DFT results

- RhAsSe (space group Pca2_1): r2SCAN (remark: without LO-TO splitting) highest zone-center phonon frequency 285 cm-1